First-principles data

ordered In0.5Al0.5BSb2 in Cm
functional: PBEsol
minimum first-shell distance around Sb: 2.269 Å
longest Sb bond length in the first coordination shell: 2.703 Å